{"compound": "scandium-doped wurtzite AlN (33.3% of cation sites)", "system": "(0001)-oriented film at 0% epitaxial strain, biaxial, one Al32Sc16N48 special quasirandom structure, uniform switching through the hexagonal layered (h-BN-type) phase", "method": "DFT (LDA)", "spontaneous polarization (half the charge switched along c) [μC/cm²]": 108.6}
{"compound": "Sc-substituted wurtzite GaN (33.3% of all cation sites) with substitution limited to every second c-plane cation layer", "system": "zero stress, Ga32Sc16N48 supercell, homogeneous polarization switching via the layered hexagonal phase", "method": "DFT-r2SCAN", "spontaneous polarization (half the charge switched along c) [μC/cm²]": 117.9}
{"compound": "yttrium-doped wurtzite Al0.75Sc0.25N (8.33% of cation sites)", "system": "(0001)-oriented film at +2% epitaxial strain, biaxial, one Al32Sc12Y4N48 special quasirandom structure, uniform switching through the hexagonal layered (h-BN-type) phase", "method": "r2SCAN+rVV10", "spontaneous polarization (half the charge switched along c) [μC/cm²]": 95.4, "mean travel of the anions relative to the cations [Å]": 0.922, "effective charge of an anion over its travel [e]": -3.08}
{"compound": "boron-doped wurtzite Al0.67Sc0.33N (16.7% of cation sites)", "system": "(0001)-oriented film at 0% epitaxial strain, biaxial, one Al24Sc16B8N48 special quasirandom structure, uniform switching through the hexagonal layered (h-BN-type) phase", "method": "DFT (LDA)", "spontaneous polarization (half the charge switched along c) [μC/cm²]": 99.0}
{"compound": "B-substituted wurtzite AlN (25% of all cation sites) with substitution limited to every second c-plane cation layer", "system": "zero stress, Al36B12N48 supercell, homogeneous polarization switching via the layered hexagonal phase", "method": "DFT-r2SCAN", "spontaneous polarization (half the charge switched along c) [μC/cm²]": 150.1}
{"compound": "gadolinium-doped wurtzite Al0.75Sc0.25N (12.5% of cation sites)", "system": "fully relaxed, one Al30Sc12Gd6N48 SQS, uniform switching through the layered hexagonal (P6_3/mmc) structure", "method": "r2SCAN+rVV10", "spontaneous polarization (half the charge switched along c) [μC/cm²]": 104.9, "mean travel of the anions relative to the cations [Å]": 1.049, "effective charge of an anion over its travel [e]": -3.02}
{"compound": "wz-AlN", "system": "-3% biaxially strained (0001) film, concerted polarization flip through the flat-layered hexagonal structure", "method": "DFT-PBEsol", "spontaneous polarization (half the charge switched along c) [μC/cm²]": 149.0}
{"compound": "gallium-doped wurtzite Al0.75Sc0.25N (16.7% of cation sites)", "system": "(0001)-oriented film at +3% epitaxial strain, biaxial, one Al28Sc12Ga8N48 special quasirandom structure, uniform switching through the hexagonal layered (h-BN-type) phase", "method": "DFT (LDA)", "spontaneous polarization (half the charge switched along c) [μC/cm²]": 99.2}
{"compound": "polar o-phase of ZrO2 (Pca2₁)", "system": "stress-free, uniform polarization reversal through the tetragonal structure", "method": "DFT (LDA)", "spontaneous polarization (half the charge switched along c) [μC/cm²]": 56.4}
{"compound": "yttrium-doped wurtzite AlN (50% of cation sites)", "system": "fully relaxed, one Al24Y24N48 SQS, uniform switching through the layered hexagonal (P6_3/mmc) structure", "method": "DFT-PBEsol", "spontaneous polarization (half the charge switched along c) [μC/cm²]": 82.1}
{"compound": "boron-doped wurtzite Al0.67Sc0.33N (4.17% of cation sites)", "system": "fully relaxed, one Al30Sc16B2N48 SQS, uniform switching through the layered hexagonal (P6_3/mmc) structure", "method": "DFT-r2SCAN", "spontaneous polarization (half the charge switched along c) [μC/cm²]": 109.5}
{"compound": "aluminum-doped wurtzite Ga0.75Sc0.25N (8.33% of cation sites)", "system": "fully relaxed, one Ga32Sc12Al4N48 SQS, uniform switching through the layered hexagonal (P6_3/mmc) structure", "method": "DFT (LDA)", "spontaneous polarization (half the charge switched along c) [μC/cm²]": 123.2}
{"compound": "polar o-phase of Hf0.5Zr0.5O2 (Pca2₁)", "system": "(111)-oriented film at +2% epitaxial strain, biaxial, one Hf16Zr16O64 special quasirandom structure, uniform switching in which polar layers become spacers and vice versa", "method": "DFT-PBEsol", "remark": "not checked against measurements", "spontaneous polarization (half the charge switched along c) [μC/cm²]": 49.2}
{"compound": "scandium-doped wurtzite AlN (8.33% of cation sites)", "system": "(0001)-oriented film at -2% epitaxial strain, biaxial, one Al44Sc4N48 special quasirandom structure, uniform switching through the hexagonal layered (h-BN-type) phase", "method": "r2SCAN+rVV10", "spontaneous polarization (half the charge switched along c) [μC/cm²]": 139.7, "mean travel of the anions relative to the cations [Å]": 1.236, "effective charge of an anion over its travel [e]": -2.93}
{"compound": "gadolinium-doped wurtzite AlN (8.33% of cation sites)", "system": "(0001)-oriented film at +1% epitaxial strain, biaxial, one Al44Gd4N48 special quasirandom structure, uniform switching through the hexagonal layered (h-BN-type) phase", "method": "DFT-r2SCAN", "spontaneous polarization (half the charge switched along c) [μC/cm²]": 122.3}
{"compound": "Sc-substituted wurtzite AlN (25% of all cation sites) with substitution limited to every second c-plane cation layer", "system": "zero stress, Al36Sc12N48 supercell, homogeneous polarization switching via the layered hexagonal phase", "method": "DFT-r2SCAN", "spontaneous polarization (half the charge switched along c) [μC/cm²]": 119.8}